{"formula": "1T-MnO₂", "xc": "hybrid DFT (HSE06)", "calculated smallest valence-to-conduction band separation at the same k-point [eV]": 3.58, "lab value": "MnO2 (pyrolusite, P42/mnm): band gap 0.25 eV"}
{"formula": "half-Heusler ZrCoBi", "xc": "hybrid DFT (HSE06)", "calculated smallest valence-to-conduction band separation at the same k-point [eV]": 2.27}